fluorite-type PtGa$_2$ by PBEsol → stiffness matrix element C44 29.03 GPa, VRH Poisson's ratio 0.418, isotropic aggregate V$_P$ 3.879 km s⁻¹, v$_t$ (polycrystal) 1.455 km s⁻¹, θ$_D$ from elastic constants 190.2 K